the surface dissociation step AlH2Cl* + * → AlH2* + Cl* on Al/Ir-terminated IrAl(110) was studied in rev-vdW-DF2, where its aluminum-chlorine distance in the activated complex (bond being broken) equals 2.75 Å, its magnitude of the TS imaginary frequency with the slab atoms held fixed equals 94 1/cm, its net atomic Bader charges summed over the adsorbate in the transition state equals 0.39 e and its zero-point energy contribution to the forward activation barrier equals -0.01 eV.
the reaction AlCpCl2* → AlCpCl* + Cl* on Al-terminated RuAl(100) was studied in rev-vdW-DF2, where its aluminum-chlorine distance in the activated complex (bond being broken) equals 3.38 Å, its magnitude of the TS imaginary frequency with the slab atoms held fixed equals 22 1/cm, its net atomic Bader charges summed over the adsorbate in the transition state equals -0.62 e and its zero-point energy contribution to the forward activation barrier equals 0.00 eV.
AlCl3F(a) → AlCl2F(a) + Cl(a) on the Al-terminated (110) face of Al3Ti was studied in rev-vdW-DF2, where its aluminum-chlorine distance in the activated complex (bond being broken) equals 2.73 Å, its magnitude of the TS imaginary frequency with the slab atoms held fixed equals 35 1/cm, its net atomic Bader charges summed over the adsorbate in the transition state equals -2.06 e and its zero-point energy contribution to the forward activation barrier equals 0.00 eV.
Within rev-vdW-DF2, surface decomposition of Al(CH3)2ClI* to Al(CH3)2I* + Cl* on the Al termination of θ-CuAl2(001) (remark: a lower path, on which other bonds change too, may exist) is found to have an aluminum-chlorine distance in the activated complex (bond being broken) of 2.69 Å, a magnitude of the TS imaginary frequency with the slab atoms held fixed of 90 1/cm, a net atomic Bader charges summed over the adsorbate in the transition state of -1.02 e and a zero-point energy contribution to the forward activation barrier of -0.02 eV.